At the r2SCAN+rVV10 level, a shorted capacitor of polar (Pca21) Hf0.5Zr0.5O2 (001) between W(110) electrodes (8 cation planes thick, ordered alloy, bcc W strained to fit the film, abrupt single-domain model, polarization counted from cubic fluorite, with 1/2 F added for each outermost cation at its top interface) (remark: not checked against measurements; such voltages were far off in lab checks, mostly with the wrong sign) shows a built-in voltage V<sub>bi</sub> (top minus bottom electron barrier, D = 0) of -0.04 V.
At the PBEsol on HSE06 geometries level, a Si antisite on the C site next to an Al substitutional on Si in 4H-silicon carbide (P6<sub>3</sub>mc) (4H, Q = 0, total spin S = 1/2, k-site C and k-site Si, approximate C_3v site symmetry) shows a total net spin on aluminum atoms of 0.11 electrons, a total net spin on carbon atoms of 0.38 electrons and a total net spin on silicon atoms of 0.51 electrons.
According to r2SCAN+rVV10, anatase TiO2 with 3 V for Ti and 1 Li for Ti in 16 formula units (lowest arrangement found, stress-free, space group P1) (remark: not checked against measurements) has a smallest unit-cell parameter of 3.765 Å, a second-longest unit-cell edge of 3.787 Å, a largest unit cell length of 9.403 Å, a cell volume divided by the number of formula units of 33.52 Å^3 and a max. displacement from ideal site of 0.32 Å.
At the r2SCAN+rVV10 level, the reaction Mg-O + NH3 → Mg-NH2 + H-O of one molecule with one Mg-O bond in amorphous MgSiO3 (at one 2.19 Å bond picked as typical, with the attacked Mg bonded to 6 O, and the leaving O to 1 Si and 3 Mg at angles of 90°, 90° and 99° to the bond) (remark: a learned potential made the glass; other bonds change too; leaves out any barrier to the bond's final parting; a higher saddle may lie on the way) shows a ZPE correction to the TS energy (relative to the gas-phase molecule and the empty glass) of -0.04 eV.
According to rev-vdW-DF2 on r2SCAN+rVV10 geometries, the reaction P-O + HBr → P-Br + H-O of one molecule with one P-O bond in BPSG oxide with atomic ratios B/Si = 3/14 and P/Si = 2/14 (simulation cell Si<sub>28</sub>B<sub>6</sub>P<sub>4</sub>O<sub>75</sub>) (one site selected for low TS energy, d(P–O) = 1.56 Å, ∠P–O–B = 110°, attacked P with 4 O neighbors, leaving O with 1 B and 1 P) (remark: the same calculation in r2SCAN+rVV10 missed its lab check on reaction energies; the glass is a bond-switching model; other bonds change too; includes a lasting rearrangement of the glass) has a ΔE<sub>rxn</sub> (vs. free molecule + empty glass, negative = favourable) of 0.61 eV.
At the r2SCAN+rVV10 level, HfO<sub>2</sub>:N in the monoclinic P21/c phase, N on 3.12% of the anion sublattice, compensating V_O on 1.56% of sites (Hf<sub>32</sub>O<sub>61</sub>N<sub>2</sub> supercell in its lowest-energy orientation, clamped to the -2% biaxially strained (111) plane of the polar phase) (remark: not checked against measurements; the monoclinic phase is strongly distorted) shows a calculated E<sub>gap</sub> (counting any defect levels) of 3.8 eV.
According to r2SCAN+rVV10, the band of the O-H stretch of weakly hydrogen-bonded OH bonded to Hf and Si (one mode per cell) at the reacting site after the step B-O-H* + HfCl4 → B-O-HfCl3* + HCl (earlier: BCl3 binds at O-H and loses Cl as HCl, then H2O replaces the grafted group's Cl with OH, releasing HCl (twice)) on alpha-cristobalite SiO<sub>2</sub> (101) surface carrying 4.9 × 10¹⁴ single silanols/cm² (1.6 nm² supercell) (remark: not checked against measurements; the product may have lower forms) has an infrared band strength per cell for out-of-plane polarisation of 44 km/mol.
According to r2SCAN meta-GGA, the (10-11) face of rhombohedral bismuth (Bi) (R-3m) (A7, slab thickness 18.7 Å, stepped cut with a 9.06 Å × 9.80 Å in-plane cell (62° between edges), on one face of the slab, Bi site 1.62 Å beneath the outermost atom) (remark: may depend on the slab's thickness) has a Bader charge of -0.02 e and a minimum Bi-Bi distance of 3.031 Å.
According to DD-r2SCAN, Pd on a lattice site in cubic diamond (carbon) (M<sub>tot</sub> = 2 μ_B at q = 0, M<sub>tot</sub> = 3 μ_B at q = -1) (remark: the spin is unsure) has a ΔQ (0/-1) of 1.05 amu^½ Å and a max. atomic displacement, 0/-1 of 0.11 Å.
At the transition-state theory with Eckart tunneling on r2SCAN-D4//ωB97X-D3(BJ) level, the protolytic ligand substitution of AlH(CH<sub>3</sub>)<sub>2</sub>(g) with HN(CH<sub>3</sub>)<sub>2</sub>(g) that produces Al(N(CH<sub>3</sub>)<sub>2</sub>)(CH<sub>3</sub>)<sub>2</sub>(g) and releases H<sub>2</sub>(g) (remark: the same calculation in ωB97M-V missed its lab check on rates) shows a log₁₀[k<sub>∞</sub>(100 °C)/(cm³ molec⁻¹ s⁻¹)] of -11.6, a log₁₀[k<sub>∞</sub>(200 °C)/(cm³ molec⁻¹ s⁻¹)] of -12.2, a log₁₀[k<sub>∞</sub>(300 °C)/(cm³ molec⁻¹ s⁻¹)] of -12.6 and a log₁₀[k<sub>∞</sub>(400 °C)/(cm³ molec⁻¹ s⁻¹)] of -12.8.
According to HSE06 hybrid DFT, V_O near the a-Al<sub>2</sub>O<sub>3</sub>/a-SiO<sub>2</sub> interface (3.2 Å deep in amorphous Al<sub>2</sub>O<sub>3</sub> measured from interface 2, site bonded to 3 Al atoms, Fermi level at its own VBM, O<sub>2</sub> molecules as reservoir) (remark: one site in one model; not converged with the cell's size; not checked against measurements) has a formation energy, charge state +1 of 3.06 eV.
According to DFT (PBEsol), Al diffusion along the coincidence interface of Rh(111) with N-terminated TiN(111) (matched at 16:13 surface cells, rotated by 13.9°, TiN strained by -0.4% and -0.4%) (remark: the same calculation in r2SCAN missed its lab check; an idealized interface) has an Al_Rh–V_Rh pair migration barrier along [-101] of 1.75 eV and an Al_Rh–V_Rh pair migration barrier along [1-21] of 1.75 eV.
According to ωB97X-D3(BJ), the transition state for the gas-phase protolysis reaction SiH(CH<sub>3</sub>)(OCH<sub>3</sub>)<sub>2</sub> + CH<sub>3</sub>OH → SiH(OCH<sub>3</sub>)<sub>3</sub> + CH<sub>4</sub> (on the singlet potential energy surface) has a distance between the H and C atoms of the bond being made of 1.44 Å and a MBO of the forming H–C bond of 0.37.
According to r2SCAN on HSE06 geometries, a Sc substitutional on Hf next to a F substitutional on O in ordered Hf<sub>0.5</sub>Zr<sub>0.5</sub>O<sub>2</sub> (Pc) (polar orthorhombic phase, Hf and Zr in alternate (001) planes, charge +1, spin 1/2, on the O site with 2 Hf and 1 Zr at a mean 2.11 Å, about C1 symmetry, nucleus: O with 1 Hf at 2.02 Å, 1 Zr at 2.13 Å and 1 Sc at 2.14 Å, 2.78 Å from the atom with the most spin) (remark: a lower, rearranged state exists) has an electric quadrupole interaction constant eQV_zz/h of O-17 of 1.64 MHz and a net unpaired spin inside the atomic Voronoi polyhedron of 0.027 electrons.
According to r2SCAN meta-GGA, a Cu substitutional on Zn in zinc telluride (ZnTe) (most stable configuration of each charge state) (remark: not checked against measurements) has a V<sub>rel</sub> (q = 0) of -7.5 Å^3, a (dE_f/dε_∥)_min over orientations, (001) biaxial strain, tension positive, q = 0 of -19 meV/%, a maximum dE_f/dε over defect orientations for biaxial tensile strain in the (001) plane, charge state 0 of 42 meV/%, a strain sensitivity of the defect formation energy under [110] uniaxial tensile stress, signed minimum over orientations (q = 0) of -9 meV/% and a strain derivative of the defect formation energy for uniaxial stress along [110] (tensile strain positive), charge state 0, maximum over defect orientations of 21 meV/%.
According to r2SCAN meta-GGA, cubic scandium mononitride (ScN) (Fm-3m) (tensile loading in the [111] direction, uniaxial stress state) has a stored elastic energy at 1% elongation of 1.4 meV per atom, a stored elastic energy at 2.5% elongation of 9.2 meV per atom, a stored elastic energy at 5% elongation of 36.7 meV per atom and a stored elastic energy at 7.5% elongation of 81.9 meV per atom.